- Cs2ReClF5 (I4mm): r2SCAN shifted to the HSE06 gap photon energy at which the direct absorption coefficient reaches 1 μm⁻¹ 4.04 eV, calculated offset of the absorption onset above the band gap 0.14 eV, photon energy at which the direct absorption coefficient reaches 10 μm⁻¹ 6.53 eV, absorption coefficient at 589 nm from direct transitions 0.00 per μm, η_max of an ideal 0.5 μm thick solar cell (direct transitions only) 0.0 %
- BiInTa2O8 (P-1, #2): r2SCAN shifted to the HSE06 gap photon energy at which the direct absorption coefficient reaches 1 μm⁻¹ 4.50 eV, calculated offset of the absorption onset above the band gap 0.03 eV, photon energy at which the direct absorption coefficient reaches 10 μm⁻¹ 4.75 eV, absorption coefficient at 589 nm from direct transitions 0.00 per μm, η_max of an ideal 0.5 μm thick solar cell (direct transitions only) 0.0 %
- (N2H6)(C2O2N8) (P-1, #2): r2SCAN+rVV10 shifted to the HSE06 gap photon energy at which the direct absorption coefficient reaches 1 μm⁻¹ 4.49 eV, calculated offset of the absorption onset above the band gap 0.10 eV, photon energy at which the direct absorption coefficient reaches 10 μm⁻¹ 4.53 eV, absorption coefficient at 589 nm from direct transitions 0.00 per μm, η_max of an ideal 0.5 μm thick solar cell (direct transitions only) 0.0 %
- Rb2VF6 (Immm, #71): r2SCAN+U shifted to the HSE06 gap photon energy at which the direct absorption coefficient reaches 1 μm⁻¹ 3.42 eV, calculated offset of the absorption onset above the band gap 0.10 eV, photon energy at which the direct absorption coefficient reaches 10 μm⁻¹ 6.57 eV, absorption coefficient at 589 nm from direct transitions 0.00 per μm, η_max of an ideal 0.5 μm thick solar cell (direct transitions only) 0.3 %
- chromium pentafluoride (P21, #4): r2SCAN+U+rVV10 shifted to the HSE06 gap photon energy at which the direct absorption coefficient reaches 1 μm⁻¹ 3.04 eV, calculated offset of the absorption onset above the band gap 0.02 eV, photon energy at which the direct absorption coefficient reaches 10 μm⁻¹ 4.94 eV, absorption coefficient at 589 nm from direct transitions 0.00 per μm, η_max of an ideal 0.5 μm thick solar cell (direct transitions only) 3.2 %
- barium manganese fluoride (I4/mcm, #140): r2SCAN+U shifted to the HSE06 gap photon energy at which the direct absorption coefficient reaches 1 μm⁻¹ 6.24 eV, calculated offset of the absorption onset above the band gap 1.49 eV, photon energy at which the direct absorption coefficient reaches 10 μm⁻¹ 8.34 eV, absorption coefficient at 589 nm from direct transitions 0.00 per μm, η_max of an ideal 0.5 μm thick solar cell (direct transitions only) 0.0 %
- C4H8N3O3P (P21, #4): r2SCAN+rVV10 shifted to the HSE06 gap photon energy at which the direct absorption coefficient reaches 1 μm⁻¹ 3.49 eV, calculated offset of the absorption onset above the band gap 0.00 eV, photon energy at which the direct absorption coefficient reaches 10 μm⁻¹ 4.21 eV, absorption coefficient at 589 nm from direct transitions 0.00 per μm, η_max of an ideal 0.5 μm thick solar cell (direct transitions only) 1.3 %
- Ba2Y(BO3)2Cl (P21/m, #11): r2SCAN shifted to the HSE06 gap photon energy at which the direct absorption coefficient reaches 1 μm⁻¹ 6.38 eV, calculated offset of the absorption onset above the band gap 0.57 eV, photon energy at which the direct absorption coefficient reaches 10 μm⁻¹ 7.33 eV, absorption coefficient at 589 nm from direct transitions 0.00 per μm, η_max of an ideal 0.5 μm thick solar cell (direct transitions only) 0.0 %
- Ac(CN2)I (P21/m): r2SCAN shifted to the HSE06 gap photon energy at which the direct absorption coefficient reaches 1 μm⁻¹ 4.50 eV, calculated offset of the absorption onset above the band gap 0.73 eV, photon energy at which the direct absorption coefficient reaches 10 μm⁻¹ 4.93 eV, absorption coefficient at 589 nm from direct transitions 0.00 per μm, η_max of an ideal 0.5 μm thick solar cell (direct transitions only) 0.0 %
- C6H11NO3 (P21, #4): r2SCAN+rVV10 shifted to the HSE06 gap photon energy at which the direct absorption coefficient reaches 1 μm⁻¹ 7.03 eV, calculated offset of the absorption onset above the band gap 0.09 eV, photon energy at which the direct absorption coefficient reaches 10 μm⁻¹ 7.52 eV, absorption coefficient at 589 nm from direct transitions 0.00 per μm, η_max of an ideal 0.5 μm thick solar cell (direct transitions only) 0.0 %
- Li2TlInF6 (R-3): r2SCAN shifted to the HSE06 gap photon energy at which the direct absorption coefficient reaches 1 μm⁻¹ 6.11 eV, calculated offset of the absorption onset above the band gap 0.34 eV, photon energy at which the direct absorption coefficient reaches 10 μm⁻¹ 6.19 eV, absorption coefficient at 589 nm from direct transitions 0.00 per μm, η_max of an ideal 0.5 μm thick solar cell (direct transitions only) 0.0 %
- Ba3SrMg2Si4O14 (Cm, #8): r2SCAN shifted to the HSE06 gap photon energy at which the direct absorption coefficient reaches 1 μm⁻¹ 6.79 eV, calculated offset of the absorption onset above the band gap 0.51 eV, photon energy at which the direct absorption coefficient reaches 10 μm⁻¹ 7.49 eV, absorption coefficient at 589 nm from direct transitions 0.00 per μm, η_max of an ideal 0.5 μm thick solar cell (direct transitions only) 0.0 %
- Na2NbO3F (P4/nmm): r2SCAN shifted to the HSE06 gap photon energy at which the direct absorption coefficient reaches 1 μm⁻¹ 4.10 eV, calculated offset of the absorption onset above the band gap 0.88 eV, photon energy at which the direct absorption coefficient reaches 10 μm⁻¹ 5.13 eV, absorption coefficient at 589 nm from direct transitions 0.00 per μm, η_max of an ideal 0.5 μm thick solar cell (direct transitions only) 0.0 %
- KBe2B2O4(BO3) (Pmn21, #31): r2SCAN shifted to the HSE06 gap photon energy at which the direct absorption coefficient reaches 1 μm⁻¹ 7.11 eV, calculated offset of the absorption onset above the band gap 0.39 eV, photon energy at which the direct absorption coefficient reaches 10 μm⁻¹ 8.60 eV, absorption coefficient at 589 nm from direct transitions 0.00 per μm, η_max of an ideal 0.5 μm thick solar cell (direct transitions only) 0.0 %
- CuCr2(P2O7)2 (P21/c, #14): r2SCAN+U shifted to the HSE06 gap photon energy at which the direct absorption coefficient reaches 1 μm⁻¹ 3.85 eV, calculated offset of the absorption onset above the band gap 0.10 eV, photon energy at which the direct absorption coefficient reaches 10 μm⁻¹ 4.11 eV, absorption coefficient at 589 nm from direct transitions 0.00 per μm, η_max of an ideal 0.5 μm thick solar cell (direct transitions only) 0.2 %
- Li2Co(CO3)2·4H2O (C2/c, #15): r2SCAN+U+rVV10 shifted to the HSE06 gap photon energy at which the direct absorption coefficient reaches 1 μm⁻¹ 5.27 eV, calculated offset of the absorption onset above the band gap 0.13 eV, photon energy at which the direct absorption coefficient reaches 10 μm⁻¹ 6.85 eV, absorption coefficient at 589 nm from direct transitions 0.00 per μm, η_max of an ideal 0.5 μm thick solar cell (direct transitions only) 0.0 %